{"compound": "rhombohedral CoAgAs4", "space_group": "R-3m", "system": "Ge_As (10-fold site), 6.25% Ge-doped", "method": "DFT (PBEsol)", "DOS within ~0.4 eV of EF [states/eV per atom]": 0.447}
{"compound": "Pd", "space_group": "Fm-3m", "method": "LAK", "remark": "doubtful", "DOS within ~0.4 eV of EF [states/eV per atom]": 1.480}
{"compound": "hexagonal HfNb2Mo3N6", "space_group": "P-6m2", "system": "C_N (site 1 of 3), 16.7% C-doped", "method": "DFT (PBE)", "DOS within ~0.4 eV of EF [states/eV per atom]": 0.426}
{"compound": "cubic BaNbO3", "space_group": "Pm-3m", "method": "SCAN", "DOS within ~0.4 eV of EF [states/eV per atom]": 0.236}
{"compound": "orthorhombic Ti4W2NbMoSi8", "space_group": "Amm2", "method": "DFT (PBE)", "DOS within ~0.4 eV of EF [states/eV per atom]": 0.479, "ΔE_mix vs. Pmm2 Ti2WMoSi4 and Pmm2 Ti2WNbSi4 [meV/atom]": -0.785}
{"compound": "SnSi2Ge3", "space_group": "P3m1", "system": "Sb substituting for Ge (next to 1 Si and 3 Sn), 1 in 12", "method": "DFT (PBE)", "remark": "doubtful", "DOS within ~0.4 eV of EF [states/eV per atom]": 0.171}
{"compound": "fluorite-type cobalt disilicide", "system": "Ag_Co, substituted fraction x = 1/8", "method": "MS2", "DOS within ~0.4 eV of EF [states/eV per atom]": 0.285}
{"compound": "C15 CaAl2", "space_group": "Fd-3m", "system": "La substituting for Ca, 25% La", "method": "revPBE", "DOS within ~0.4 eV of EF [states/eV per atom]": 0.531}
{"compound": "hexagonal TaMoS2Se2", "space_group": "P-6m2", "system": "P_S, substituted fraction x = 1/8", "method": "DFT-LDA", "DOS within ~0.4 eV of EF [states/eV per atom]": 0.446}
{"compound": "Pt4SSe4Te3", "space_group": "Pm", "method": "r2SCAN meta-GGA", "DOS within ~0.4 eV of EF [states/eV per atom]": 0.460}
{"compound": "YCI", "space_group": "C2/m", "method": "DFT-LDA", "DOS within ~0.4 eV of EF [states/eV per atom]": 0.256}
{"compound": "tetragonal SrYCoO4", "space_group": "I4mm", "system": "Ca_Sr, substituted fraction x = 1/5", "method": "DFT (PBEsol)", "DOS within ~0.4 eV of EF [states/eV per atom]": 0.271}
{"compound": "SrN2", "space_group": "I4/mmm", "system": "neutral N vacancy, 24-atom cell", "method": "r²SCAN+D3(BJ)", "DOS within ~0.4 eV of EF [states/eV per atom]": 0.521}
{"compound": "monoclinic ReMoS2Se2", "space_group": "C2/m", "method": "optB86b-vdW", "DOS within ~0.4 eV of EF [states/eV per atom]": 0.404}
{"compound": "tetragonal CuIn5Se8", "space_group": "I-4m2", "method": "r2SCAN meta-GGA", "DOS within ~0.4 eV of EF [states/eV per atom]": 0.277}
{"compound": "monoclinic W2SeTe3", "space_group": "Pm", "system": "Nb_W (site 2 of 4), 25% Nb-doped", "method": "rev-vdW-DF2", "DOS within ~0.4 eV of EF [states/eV per atom]": 0.365}